{"formula": "ordered InGaTe0.5S2.5", "sg": "Cm, #8", "xc": "rVV10", "formation energy from the elements [eV/atom]": -0.64}
{"formula": "BiSeBr", "sg": "P63mc", "xc": "r²SCAN+D4", "formation energy from the elements [eV/atom]": -0.73}
{"formula": "Ba2ZrPbO6", "sg": "Fm-3m", "xc": "DFT (LDA)", "formation energy from the elements [eV/atom]": -2.92}
{"formula": "FeCa4", "sg": "Pm-3m, #221", "xc": "DFT-HSE06", "formation energy from the elements [eV/atom]": 0.31}
{"formula": "HfZrN2O", "sg": "I4mm", "xc": "SCAN+rVV10", "formation energy from the elements [eV/atom]": -2.48}
{"formula": "ordered In0.6Al0.4P0.8Sb0.2", "sg": "Imm2, #44", "xc": "PET-OMAD-S (machine-learned potential)", "formation energy from the elements [eV/atom]": -0.26}
{"formula": "Ti4C2GeCd", "sg": "P-6m2, #187", "xc": "SevenNet-l3i5 (machine-learned potential)", "formation energy from the elements [eV/atom]": -0.74}
{"formula": "Ni2Ta", "sg": "P6/mmm, #191", "xc": "AM05", "formation energy from the elements [eV/atom]": -0.18}
{"formula": "Cs2Na2HgAs2", "sg": "R-3m", "xc": "DFT-r2SCAN", "formation energy from the elements [eV/atom]": -0.48}
{"formula": "ordered SrGa1.5Al2.5", "sg": "P-4m2, #115", "xc": "PET-MAD-S 1.6 (machine-learned potential)", "formation energy from the elements [eV/atom]": -0.37}
{"formula": "ordered In0.8Al0.2Sb", "sg": "R3m, #160", "xc": "BEEF-vdW", "formation energy from the elements [eV/atom]": -0.10}
{"formula": "AuCsO2", "sg": "C2/m, #12", "xc": "SevenNet-l3i5+D3(BJ) (machine-learned potential)", "formation energy from the elements [eV/atom]": -0.70}